- CdMg5S5Se (space group P3m1): r2SCAN formation energy -1.49 eV/atom
- tetragonal Sc4HfRu (space group P4/mmm): HSE06 formation energy -0.30 eV/atom